Simulation summary

We ran r²SCAN on InGa₇As₈ (F4̄3m, no. 216) (remark: without LO-TO splitting) and found that its highest Γ-point phonon frequency is 259 1/cm.
When CaBiCuS₃ (P2₁/m, no. 11) is calculated with r²SCAN (remark: without LO-TO splitting), the highest Γ-point phonon frequency is 284 1/cm.